| crystal | system | theory | remark | result |
|---|---|---|---|---|
| a-Ga2O3 | Ga atom (bonded to 5 O; 3.06 Å from the defect) at interstitial H (charge -1; as a hydroxyl; nearest metals Ga at 2.4 Å, Ga at 2.7 Å, Ga at 2.8 Å, Ga at 2.9 Å and Ga at 3.1 Å) | HSE06 on r2SCAN geometries | such values missed their lab check; a learned potential made the glass; metals trap two of the electrons, and in HSE06 such forms are almost never as stable as charge +1 | ⁷¹Ga quadrupole coupling constant (C_Q) 11.3 MHz |
| underdense amorphous InGaZnO4 of density 4.75 g/cm³ | Ga atom (bonded to 4 O; 3.61 Å from the defect) at interstitial H (charge -1; as H on metal; nearest metals Ga at 1.5 Å, Ga at 3.6 Å, Ga at 3.6 Å and Zn at 3.9 Å) | DFT-r2SCAN | such values missed their lab check; a learned potential made the glass; usually not the lowest form at this charge | ⁷¹Ga quadrupole coupling constant (C_Q) 9.8 MHz; electric field gradient asymmetry parameter 0.73 |
| amorphous In-Ga oxide (In:Ga = 1:1) | Ga atom (bonded to 5 O at 1.88 to 2.04 Å) (the higher in coupling of 2 such), defect-free, quenched sample 3 | HSE06 on r2SCAN geometries | such values missed their lab check; a learned potential made the glass | ⁷¹Ga quadrupole coupling constant (C_Q) 15.0 MHz |
| amorphous InGaZnO_x (In/Ga/Zn molar ratio 1/1/4) | Ga atom (bonded to 4 O at 1.82 to 1.93 Å), non-defective cell, melt-quench realization 3 | HSE06 on r2SCAN geometries | such values missed their lab check; a learned potential made the glass | ⁷¹Ga quadrupole coupling constant (C_Q) 13.5 MHz |
| non-crystalline Ga-Zn oxide of metal composition Ga:Zn = 2:1 | Ga atom (bonded to 4 O at 1.82 to 1.87 Å) (the higher in coupling of 2 such), non-defective cell, melt-quench realization 1 | HSE06 on r2SCAN geometries | such values missed their lab check; a learned potential made the glass | ⁷¹Ga quadrupole coupling constant (C_Q) 17.8 MHz |
| non-crystalline Ga-Zn oxide of metal composition Ga:Zn = 5:1 | Ga atom (bonded to 5 O; 3.11 Å from the defect) at interstitial H (charge -1; as a hydroxyl; nearest metals Ga at 2.3 Å, Zn at 2.8 Å, Ga at 3.0 Å, Ga at 3.1 Å and Ga at 3.1 Å) | DFT-r2SCAN | such values missed their lab check; a learned potential made the glass; metals trap two of the electrons, and in HSE06 such forms are almost never as stable as charge +1; the sign means little, as η is near 1 | ⁷¹Ga quadrupole coupling constant (C_Q) 13.7 MHz; electric field gradient asymmetry parameter 0.94 |
| amorphous InGaZnO_x (In/Ga/Zn molar ratio 1/2/1) | Ga atom (bonded to 6 O at 1.93 to 2.09 Å), non-defective cell, melt-quench realization 3 | DFT-r2SCAN | such values missed their lab check; a learned potential made the glass | ⁷¹Ga quadrupole coupling constant (C_Q) 17.1 MHz; electric field gradient asymmetry parameter 0.32 |
| amorphous InGaZnO_x (In/Ga/Zn molar ratio 2/1/1) | Ga atom (bonded to 4 O; 3.47 Å from the defect) at interstitial H (charge +1; as a hydroxyl; nearest metals In at 2.7 Å, In at 2.7 Å, In at 2.8 Å, In at 3.2 Å and Ga at 3.4 Å) | DFT-r2SCAN | such values missed their lab check; a learned potential made the glass | ⁷¹Ga quadrupole coupling constant (C_Q) 20.0 MHz; electric field gradient asymmetry parameter 0.82 |
| amorphous InGaZnO_x (In/Ga/Zn molar ratio 3/1/2) | Ga atom (bonded to 4 O; 3.07 Å from the defect) at an O vacancy holding one H (charge +1; as H on metal; the missing O was bonded to 2 In and 2 Zn; nearest metals Zn at 1.9 Å, In at 2.1 Å, In at 2.9 Å, Zn at 3.1 Å and Ga at 3.1 Å) | LAK on r2SCAN geometries | such values missed their lab check; a learned potential made the glass | ⁷¹Ga quadrupole coupling constant (C_Q) 15.6 MHz |
| amorphous InGaZnO_x (In/Ga/Zn molar ratio 2/1/2) | Ga atom (bonded to 4 O; 2.78 Å from the defect) at interstitial H (charge -1; as H on metal; nearest metals Zn at 1.6 Å, Zn at 1.7 Å, Ga at 2.8 Å, Zn at 3.3 Å and Ga at 3.3 Å) | DFT-r2SCAN | such values missed their lab check; a learned potential made the glass; usually not the lowest form at this charge | ⁷¹Ga quadrupole coupling constant (C_Q) 11.3 MHz; electric field gradient asymmetry parameter 0.86 |
| amorphous In-Ga-Zn oxide (In:Ga:Zn = 1:4:1) | Ga atom (bonded to 4 O; 3.81 Å from the defect) at an O vacancy holding two H (charge +2; as one H on metal and a hydroxyl; the missing O was bonded to 3 Ga; nearest metals Ga at 1.8 Å, Ga at 2.4 Å, Ga at 2.8 Å, Ga at 2.9 Å and Ga at 3.1 Å) | HSE06 on r2SCAN geometries | such values missed their lab check; a learned potential made the glass | ⁷¹Ga quadrupole coupling constant (C_Q) 23.6 MHz |
| non-crystalline In-Ga oxide of metal composition In:Ga = 1:2 | Ga atom (bonded to 5 O; 3.41 Å from the defect) at an O vacancy holding two H (charge 0; as two H on metals; the missing O was bonded to 1 In and 2 Ga; nearest metals Ga at 1.9 Å, In at 2.4 Å, In at 3.1 Å, Ga at 3.3 Å and Ga at 3.4 Å) | LAK on r2SCAN geometries | such values missed their lab check; a learned potential made the glass; includes a lasting rearrangement of the glass | ⁷¹Ga quadrupole coupling constant (C_Q) -14.9 MHz |
| amorphous InGaZnO_x (In/Ga/Zn molar ratio 1/3/2) | Ga atom (bonded to 4 O at 1.81 to 1.87 Å) (the lower in coupling of 2 such), non-defective cell, melt-quench realization 4 | r2SCAN with semicore states | such values missed their lab check; a learned potential made the glass | ⁷¹Ga quadrupole coupling constant (C_Q) -12.2 MHz |
| amorphous InGaZnO_x (In/Ga/Zn molar ratio 2/2/1) | Ga atom (bonded to 4 O; 3.71 Å from the defect) (the lower in coupling of 2 such) at interstitial H (charge -1; as H on metal; nearest metals In at 1.9 Å, In at 1.9 Å, Zn at 3.0 Å, Ga at 3.3 Å and In at 3.4 Å) | HSE06 on r2SCAN geometries | such values missed their lab check; a learned potential made the glass; usually not the lowest form at this charge | ⁷¹Ga quadrupole coupling constant (C_Q) -18.6 MHz |
| amorphous InGaZnO_x (In/Ga/Zn molar ratio 4/2/3) | Ga atom (with a share of the trapped electrons; neighbours O at 1.91, 1.95, 1.95 and 2.03 Å; nearest metal Ga at 2.77 Å; 1.9 Å from the defect) at an O vacancy (charge 0; the missing O was bonded to 2 In and 2 Ga; nearest metals Ga at 1.5 Å, Ga at 1.9 Å, In at 2.4 Å, In at 2.5 Å and Zn at 3.5 Å) | LAK on r2SCAN geometries | such values missed their lab check; a learned potential made the glass; it may ionize in a larger cell | ⁷¹Ga quadrupole coupling constant (C_Q) -9.4 MHz; electric field gradient asymmetry parameter 0.37 |
| non-crystalline In-Ga oxide of metal composition In:Ga = 2:1 | Ga atom (bonded to 4 O at 1.81 to 1.88 Å) (the higher in coupling of 2 such), non-defective cell, melt-quench realization 2 | HSE06 on r2SCAN geometries | such values missed their lab check; a learned potential made the glass | ⁷¹Ga quadrupole coupling constant (C_Q) 31.4 MHz |
| amorphous In-Ga oxide (In:Ga = 3:1) | Ga atom (bonded to 5 O at 1.92 to 2.10 Å), defect-free, quenched sample 4 | r2SCAN with semicore states | such values missed their lab check; a learned potential made the glass | ⁷¹Ga quadrupole coupling constant (C_Q) 12.5 MHz |
| non-crystalline Ga-Zn oxide of metal composition Ga:Zn = 1:1 | Ga atom (bonded to 4 O; 2.31 Å from the defect) at interstitial H (charge -1; as a hydroxyl; nearest metals Ga at 2.3 Å, Zn at 2.5 Å, Zn at 2.8 Å, Zn at 2.9 Å and Zn at 3.0 Å) | DFT-r2SCAN | such values missed their lab check; a learned potential made the glass; metals trap two of the electrons, and in HSE06 such forms are almost never as stable as charge +1; includes a lasting rearrangement of the glass; the sign means little, as η is near 1 | ⁷¹Ga quadrupole coupling constant (C_Q) -12.4 MHz; electric field gradient asymmetry parameter 0.92 |
| amorphous InGaZnO_x (In/Ga/Zn molar ratio 2/3/1) | Ga atom (bonded to 5 O; 2.35 Å from the defect) at interstitial H (charge -1; as a hydroxyl; nearest metals Ga at 2.3 Å, Ga at 2.4 Å, Ga at 2.5 Å, In at 2.5 Å and In at 2.8 Å) | LAK on r2SCAN geometries | such values missed their lab check; a learned potential made the glass; it may ionize in a larger cell; metals trap two of the electrons, and in HSE06 such forms are almost never as stable as charge +1; the sign means little, as η is near 1 | ⁷¹Ga quadrupole coupling constant (C_Q) 9.1 MHz |